Simulation summary

- MnC2O6 (#148): DFT-r2SCAN magnetic moment 0.3 μB per atom
- LuCu2O4 (#88), Cu-site Hg, 1 in every 8 substituted: BEEF-vdW DOS within ~0.4 eV of EF 0.346 states/eV per atom, spin polarisation of the electronic states near the Fermi level 27.97 %, net spin magnetisation per cell 2.845 μ_B, maximum local spin moment 0.324 μ_B
- ErH3O3 (#176): DFT-PBEsol (remark: not the ground state) ΔEf -1.9 eV per atom; vs lab value: formation enthalpy -326.8 kcal/mol (298 K)
- Co5Cu (Pmn21), Fe substituting for Co (next to 10 Co and 2 Cu), 5% Fe: DFT-PBEsol DOS within ~0.4 eV of EF 0.994 states/eV per atom, spin polarisation of the electronic states near the Fermi level -55.55 %, net spin magnetisation per cell 32.66 μ_B, maximum local spin moment 2.483 μ_B
- AuInSb (#156), neutral vacant Au site, 27-site supercell: DFT-r2SCAN DOS within ~0.4 eV of EF 0.482 states/eV per atom
- Ba3OS2 (#164), neutral vacant Ba site (next to 6 S), 24-atom cell, chemical potentials of the pure elements: PBEsol+D3(BJ) (remark: doubtful: it includes the strain energy of another functional's geometry) defect formation enthalpy ΔHf 7.8 eV
- MgHgTe2 (#156): DFT-HSE06 (remark: doubtful: two programs disagree under PBEsol) calculated Eg 1.0 eV
- IrPTe (#31): SOGGA polycrystalline shear wave velocity 2.988 km/s, elastic Debye temperature θD 373.0 K
- In3BiTe4 (#139), neutral vacant Bi site, 32-site supercell: vdW-DF2 DOS within ~0.4 eV of EF 0.486 states/eV per atom
- ZrNb2Si2C5 (#156), Si-site Al (site 2 of 2), 1 in every 8 substituted: SevenNet-l3i5 (machine-learned potential) substitutional energy 0.0 eV
- Ca2YAgSe4 (P2/m): DFT-r2SCAN ΔEf -1.8 eV per atom
- Mg2Ru2Sn (P4/mbm), (100) surface, 9.9 Å film: DFT-PBEsol DOS within ~0.2 eV of EF 0.977 states/eV per atom
- Nb4Mo5 (#164), neutral vacant Mo site (next to 8 Nb), Nb-rich limit, 36-atom supercell: SCAN+rVV10 (remark: doubtful: it includes the strain energy of another functional's geometry) defect formation enthalpy ΔHf 3.0 eV
- YTi2Co3(110) slab (#123), film thickness 10.5 Å: BEEF-vdW (remark: doubtful: it includes the strain energy of another functional's geometry) γ_surf 1.5 J m⁻²
- AlAs (aluminum arsenide), (110)-oriented surface, film thickness 4.0 Å: TPSS conduction band minimum below the vacuum level 3.6 eV; vs lab value: AlAs (F-43m): electron affinity 3.5 eV (300 K)
- MgCu2SiS2Se2 (#5), S-site As, 1 in every 8 substituted: PET-OMat-S (machine-learned potential) substitutional energy 1.6 eV
- Cu2ZnSnS4 (CZTS) (#121), Sn-site Fe, 1 in every 4 substituted: DFT-r2SCAN net spin magnetisation per cell 4.001 μ_B, maximum local spin moment 3.587 μ_B
- C15 TiCo2, Ti-site Na, 1 in every 8 substituted: DFT (LDA) DOS within ~0.4 eV of EF 1.378 states/eV per atom
- Sc2Zn3Ge (Fmmm): PET-MAD-S 1.6 (machine-learned potential) volume per atom 17 A^3/atom
- La4Pt2Pd6Al7Ni (#111), large pair separation: DFT-r2SCAN closest separation of the Ni atom pair 6.183 Å
- TaWO4, (100) thin film, approximately 8 Å in thickness, {001}-oriented with respect to the parent tetragonal axes: DFT-r2SCAN workfunction 3.2 eV
- La2NiSn4(110) slab (#38), film thickness 4.8 Å: DFT-r2SCAN workfunction 3.4 eV
- In3SbTe2 (C2/c): DFT-r2SCAN calculated density 6.795 g cm⁻³, mean nearest-neighbor separation 3.052 Å, lattice parameter a 7.551 Å, unit-cell edge length b 13.08 Å, lattice parameter c 7.566 Å, cell angle beta (conventional cell) 109.3 deg
- Li2TiF6 (lithium hexafluorotitanate) (#162), neutral vacant Li site, 27-site supercell: r²SCAN+D3(BJ)-ATM net spin magnetisation per cell 1 μ_B, maximum local spin moment 0.165 μ_B